Calculated properties

formula & case & method & result \\
\hline
first transition state for cleavage of the Mo–O bond in the MoO₃ cluster model MoO₂(OH)-OMoO₂OH by HF₂⁻ in aqueous solution & 3 further explicit waters, etchant at 1 mol/L, a path on which the metal first binds the new group; at this point: Mo-F forms and H transfer & ωB97M-V/SMD//B3LYP-D4 & Mo(central)–O(leaving) Wiberg index 0.76; charge of the central Mo in Knizia's intrinsic atomic orbital scheme 1.93 e; leaving O atom charge (IAO) -0.82 e; Mo-F WBO (bond being formed) 0.13 \\
fourth transition state in the aqueous cleavage of the Mo-O bond of MoO2(OH)-OMoO2OH (a cluster model of MoO3) by two HF & 3 further explicit waters, etchant at 1 mol/L, its parts already together, a path on which the metal first binds the new group; at this point: Mo-O breaks & ωB97M-V/SMD//B3LYP-D4 & Mo(central)–O(leaving) Wiberg index 0.04; charge of the central Mo in Knizia's intrinsic atomic orbital scheme 2.00 e; leaving O atom charge (IAO) -0.79 e \\
transition state of the first step in aqueous-phase Mo-O cleavage of the MoO₃ model compound MoO₂(OH)-OMoO₂OH by Cl⁻ & 3 further explicit waters, etchant at 1 mol/L, a path on which the metal first binds the new group; at this point: Mo-Cl forms & ωB97M-V/SMD//B3LYP-D4 & Mo(central)–O(leaving) Wiberg index 0.79; charge of the central Mo in Knizia's intrinsic atomic orbital scheme 1.91 e; leaving O atom charge (IAO) -0.83 e; Mo-Cl WBO (bond being formed) 0.10 \\
the intermediate in the aqueous cleavage of the Mo-O bond of MoO2(OH)-OMoO2OH (a cluster model of MoO3) by Cl⁻ & 3 further explicit waters, etchant at 1 mol/L, a path on which the metal first binds the new group; at this point: with the bond whole and a new group other than water on the metal & ωB97M-V/SMD//B3LYP-D4 & Mo(central)–O(leaving) Wiberg index 0.75; charge of the central Mo in Knizia's intrinsic atomic orbital scheme 1.84 e; leaving O atom charge (IAO) -0.81 e; Wiberg bond order of the new Mo–Cl bond 0.49 \\